| crystal | symmetry | theory | remark | near-Fermi-level density of states (DOS, window half-width ≈ 0.4 eV) [states/eV per atom] |
|---|---|---|---|---|
| monoclinic ordered W<sub>0.5</sub>Mo<sub>0.5</sub>SeTe | Pm, No. 6 | r²SCAN+rVV10 | doubtful: the average over energy may be far from the value at the Fermi level itself, and can even change the other way | 0.250 |